[GFN1-xTB (tight binding)] TiO2 (P3_221, trigonal): E − E(P3121) = 0.00 meV per atom